Computed values

crystal; system; functional; local magnetic moment in the atomic spheres of the O at 58.09 fs [Bohr magnetons]
bare monoclinic ZrO2(-111); recoil ejection of O from the surface, kick 25° from the outward normal at a random open azimuth to the O atom, which has 2 O-Zr bonds to the surface and is outermost, 1.33 nm² cell at 0 K, one trajectory after a recoil of 13.18 eV; r2SCAN molecular dynamics; 1.20